Simulation summary

r2SCAN gives La6FeCoSn2 [I4mm] (uniaxially strained by -2% along [100]) a DOS within ~0.2 eV of EF of 0.586 states/eV per atom. r2SCAN gives Fe3Si [Fm-3m] a DOS within ~0.2 eV of EF of 0.724 states/eV per atom, a mean magnitude of the group velocity on the Fermi surface of 4.052 10⁵ m/s, a spin polarization ratio near the Fermi energy of -43.60 %, an elastic stiffness constant C11 of 185.1 GPa, an elastic stiffness constant C12 of 170.6 GPa and an elastic stiffness constant C44 of 128.7 GPa. In experiments on it, the C11 is 232 GPa (single crystal, 293 K, ultrasonic), the C12 is 156 GPa (single crystal, 293 K, ultrasonic) and the C44 is 135 GPa (single crystal, 293 K, ultrasonic). HSEsol gives ordered InP0.5Sb0.5 [P-4m2] (at 4.5 GPa) a DOS within ~0.2 eV of EF of 0.328 states/eV per atom and a mean magnitude of the group velocity on the Fermi surface of 11.52 10⁵ m/s. LDA gives Zr7Te [Fm-3m] a DOS within ~0.2 eV of EF of 1.170 states/eV per atom. HSE06 predicts that TaHf2S2Se4 [P3m1] has a DOS within ~0.2 eV of EF of 0.211 states/eV per atom. PBEsol+D3 predicts that AlSbSiS [P3m1] (on the lattice of AlAsSiS) has a DOS within ~0.2 eV of EF of 0.152 states/eV per atom and a mean magnitude of the group velocity on the Fermi surface of 4.470 10⁵ m/s. LDA gives HfInSe2 [R-3m] a DOS within ~0.2 eV of EF of 0.468 states/eV per atom and a mean magnitude of the group velocity on the Fermi surface of 5.771 10⁵ m/s. HSE06 predicts that PdAuSn [F-43m] has a DOS within ~0.2 eV of EF of 0.381 states/eV per atom and a mean magnitude of the group velocity on the Fermi surface of 11.58 10⁵ m/s. r2SCAN predicts that V2Pt3 [Immm] (ε_biax = +3% in the (100) plane) has a DOS within ~0.2 eV of EF of 0.802 states/eV per atom, an E_strain of 41.16 meV per atom and a half-trace of the in-plane stress tensor (compression negative) of 14.59 GPa. WC predicts that B2 CoFe [Pm-3m] (+4.5% biaxial strain in the (110) plane) has a DOS within ~0.2 eV of EF of 0.771 states/eV per atom, a mean magnitude of the group velocity on the Fermi surface of 3.763 10⁵ m/s, a spin polarization ratio near the Fermi energy of -60.50 % and a maximum site-projected spin moment of 2.791 μ_B. Measurements on unstrained CoFe (Pm-3m) find an ordered moment of 2.8 μB (for Fe, ordered alloy, approximate, neutron diffraction and magnetization). rev-vdW-DF2 gives cubic perovskite LaMnO3 a DOS within ~0.2 eV of EF of 0.249 states/eV per atom, a spin polarization ratio near the Fermi energy of -30.14 % and a maximum site-projected spin moment of 3.116 μ_B. In experiments on LaMnO3 (Pnma), the ordered moment is 3.7 μB (for Mn). r2SCAN predicts that PdNiSn2 [P4mm] has a DOS within ~0.2 eV of EF of 0.351 states/eV per atom and a mean magnitude of the group velocity on the Fermi surface of 6.560 10⁵ m/s. HSE06 predicts that Rh5Cu2 [Immm] (+1.2% uniaxial strain along [001]) has a DOS within ~0.2 eV of EF of 0.764 states/eV per atom, an E_strain of 1.468 meV per atom and an axial stress under uniaxial loading (tensile positive) of 2.927 GPa. PBEsol predicts that Cu4Al [R-3m] (+1.8% [0001]/[11-20] shear strain) has a DOS within ~0.2 eV of EF of 0.323 states/eV per atom, an E_strain of 0.629 meV per atom and a stress in shear of 0.938 GPa. PBEsol+SOC gives CrCo2Ge [P4/mmm] (ε_biax = +1.6% in the (110) plane) a DOS within ~0.2 eV of EF of 0.540 states/eV per atom, a maximum site-projected spin moment of 2.074 μ_B and a maximum on-site orbital magnetic moment (absolute value) of 0.021 μ_B. r2SCAN+rVV10 gives SiBiS [C2/m] (at the lattice parameters of GeBiS) (remark: doubtful: the k-mesh, or the interpolation on it, may be too coarse) a DOS within ~0.2 eV of EF of 0.132 states/eV per atom. LDA predicts that alpha-SnO [P4/nmm] (+2.4% uniaxial strain along [110]) has a DOS within ~0.2 eV of EF of 0.062 states/eV per atom, an E_strain of 5.339 meV per atom and an axial stress under uniaxial loading (tensile positive) of 4.302 GPa. LDA gives NbW7 [P4/mmm] (at 8 GPa) a DOS within ~0.2 eV of EF of 0.381 states/eV per atom. r2SCAN predicts that ScPtCuGa [F-43m] has a DOS within ~0.2 eV of EF of 0.452 states/eV per atom and a mean magnitude of the group velocity on the Fermi surface of 5.922 10⁵ m/s. PBEsol gives Hf3Mn2Pd [P4/mmm] (remark: doubtful: the average over energy may be far from the value at the Fermi level itself, and can even change the other way) a DOS within ~0.2 eV of EF of 0.537 states/eV per atom. SCAN+rVV10 predicts that FePt4Zn [P4/mmm] has a DOS within ~0.2 eV of EF of 0.492 states/eV per atom, a spin polarization ratio near the Fermi energy of -26.93 % and a maximum site-projected spin moment of 3.269 μ_B. MS1 gives MnRhAgSn [F-43m] a DOS within ~0.2 eV of EF of 0.451 states/eV per atom, a mean magnitude of the group velocity on the Fermi surface of 6.874 10⁵ m/s, a spin polarization ratio near the Fermi energy of -8.54 % and a maximum site-projected spin moment of 4.062 μ_B. PBEsol gives RuCu2Al4 [Cmmm] a DOS within ~0.2 eV of EF of 0.290 states/eV per atom, an isotropic shear modulus μ (Hill approximation) of 81.18 GPa, a polycrystalline Young's modulus (Hill) of 204.2 GPa, a ν (Hill average) of 0.258, a longitudinal wave velocity of the polycrystalline aggregate of 6.659 km s⁻¹ and a transverse elastic wave velocity in the polycrystal of 3.804 km s⁻¹. r2SCAN predicts that Ti2Nb3Co5 [P4/mmm] has a DOS within ~0.2 eV of EF of 0.780 states/eV per atom, an isotropic shear modulus μ (Hill approximation) of 74.80 GPa, a polycrystalline Young's modulus (Hill) of 200.7 GPa, an elastic stiffness constant C11 of 337.1 GPa, an elastic stiffness constant C12 of 135.0 GPa and an elastic stiffness constant C13 of 157.5 GPa.